Simulation summary

When FeLaO3 (Pnma) is measured, the Curie-Weiss temperature is -2000 K (very approximate, Curie-Weiss law poorly obeyed).
Task: estimate the r2SCAN fit to orders result for orthorhombic FeLaO3 (#62) (transition: Néel).
Answer: mean-field Néel temperature T_N from energy mapping 1129 K, Curie–Weiss temperature Θ_CW from exchange parameters fitted to magnetic orderings -1313 K, spin-wave bandwidth from exchange constants fitted to magnetic orderings 120 meV and magnon velocity from energy mapping 41.2 km/s

Task: estimate the r2SCAN+U fit to orders, mean field result for TlFeO2 (R-3c) (transition: Néel).
Answer: mean-field Néel temperature T_N from energy mapping 1227 K

Task: estimate the r2SCAN fit to orders result for Fe6Li4O11 (#5) (transition: Néel).
Answer: mean-field Néel temperature T_N from energy mapping 1660 K and Curie–Weiss temperature Θ_CW from exchange parameters fitted to magnetic orderings -2090 K

Q: What does r2SCAN+U fit to orders, mean field give for F6HgNiRb2 (#225) (transition: Néel)?
A: The mean-field Néel temperature T_N from energy mapping is 24 K.

Task: estimate the r2SCAN+U fit to orders, mean field result for CoI6 (#86) (transition: Néel).
Answer: mean-field Néel temperature T_N from energy mapping 2 K

Task: estimate the r2SCAN fit to orders result for TcClF3 (P-4n2) (transition: Néel).
Answer: mean-field Néel temperature T_N from energy mapping 198 K, Curie–Weiss temperature Θ_CW from exchange parameters fitted to magnetic orderings -258 K, spin-wave bandwidth from exchange constants fitted to magnetic orderings 35 meV and magnon velocity from energy mapping 12.3 km/s

Task: estimate the r2SCAN+rVV10 fit to orders, mean field result for Li3MnPS (#129) (transition: Néel).
Answer: mean-field Néel temperature T_N from energy mapping 1680 K

Task: estimate the r2SCAN+U fit to orders result for FeHO4V (#9) (transition: Néel).
Answer: mean-field Néel temperature T_N from energy mapping 367 K and Curie–Weiss temperature Θ_CW from exchange parameters fitted to magnetic orderings -405 K

Task: estimate the r2SCAN+U+rVV10 fit to orders result for Br6MnNiRb2 (#127) (transition: Néel).
Answer: mean-field Néel temperature T_N from energy mapping 431 K, Curie–Weiss temperature Θ_CW from exchange parameters fitted to magnetic orderings -221 K, spin-wave bandwidth from exchange constants fitted to magnetic orderings 142 meV and magnon velocity from energy mapping 12.3 km/s

Task: estimate the r2SCAN+U fit to orders, mean field result for BaFe4O8Ra (#149) (transition: Néel).
Answer: mean-field Néel temperature T_N from energy mapping 1388 K

Q: What does r2SCAN+U fit to orders, mean field give for MgMo2O6Ti (#44) (transition: Néel)?
A: The mean-field Néel temperature T_N from energy mapping is 119 K.

Task: estimate the r2SCAN+U fit to orders, mean field result for CoF6KNi (#131) (transition: Néel).
Answer: mean-field Néel temperature T_N from energy mapping 537 K

Task: estimate the r2SCAN fit to orders result for Fe2MnSe4 (#23) (transition: Néel).
Answer: mean-field Néel temperature T_N from energy mapping 2055 K and Curie–Weiss temperature Θ_CW from exchange parameters fitted to magnetic orderings -1410 K

Task: estimate the r2SCAN+U fit to orders, mean field result for MnO (#194) (transition: Néel).
Answer: mean-field Néel temperature T_N from energy mapping 232 K

Q: What does r2SCAN+rVV10 fit to orders, mean field give for ordered CaMnSn0.5Ge0.5 (#99) (transition: Néel)?
A: The mean-field Néel temperature T_N from energy mapping is 992 K.

Q: What does r2SCAN+U fit to orders, mean field give for RbCo2F7 (P2/c) (transition: Néel)?
A: The mean-field Néel temperature T_N from energy mapping is 439 K.